First-principles data

compound  functional  remark  result
F-43m InP(100)/F-43m CuBr(100) interface, lattice match 2  r²SCAN+rVV10 with dielectric-dependent hybrid r²SCAN band edges  not checked against measurements  valence offset (film less substrate) -0.09 eV
Pm-3m SrTiO3(100)/I4/mmm Ba2ZrO4(001) interface  r²SCAN+rVV10 with HSE06 band edges  -  valence offset (film less substrate) 0.57 eV; conduction offset (film less substrate) -0.70 eV